Computed values

a-SiO2 (4.1 F/nm²), etch step (*O)SiF3 + ClF3(g) → *OClF2 + SiF4(g) (ClF3 breaking the last Si-O back bond; once the site has reacted with 2 HF), reaction site: Si, initial bonds to F: 1.56, 1.57 and 1.57 Å, to O: 1.60 Å, bond broken: 1.60 Å, cell area: 1.45 nm² by r2SCAN+rVV10 (remark: not checked against measurements; one patch of a glass that a learned potential made; one site of one small amorphous model; the surface is metastable, as it has a lower form) => energy of adsorption before reaction (negative = favourable) -0.48 eV, E(separated products) − E(separated reactants) 0.38 eV, reaction energy ΔE at the most favourable site found (isolated reactants to isolated products) -0.67 eV, energy of the adsorbed products relative to the separated reactants 0.00 eV